1. LuInV<sub>2</sub>O<sub>8</sub> (I-4m2): MS-B86bl calculated VBM–CBM gap 2.79 eV
2. AlIn<sub>3</sub>S<sub>4</sub>Se<sub>2</sub> (Cm): DFT (LDA) m<sub>e</sub>* 0.25 m_0
3. Pt<sub>2</sub>CuAl (P4/mmm): PET-OMAD-S (machine-learned potential) enthalpy of formation -0.71 eV atom⁻¹
4. ZrPdAg<sub>2</sub> (I4/mmm): DFT (LDA) atomic volume 16.6 Å³/atom
5. BiAlO<sub>3</sub> (Cm): DFT-HSE06 calculated smallest direct gap 3.854 eV
6. Sc2S2Se (Immm): mTASK m<sub>e</sub>* 0.59 m_0
7. Ti<sub>3</sub>Co (Immm): MEAM (force field) (remark: doubtful: it relaxed to a cell whose proportions differ from the given one's by over 8%) atomic volume 15.0 Å³/atom
8. TiN (P63/mmc), started as P63/mmc: HSEsol (remark: doubtful: it includes the strain energy of another functional's geometry) energy relative to the rock-salt phase 157.6 meV atom⁻¹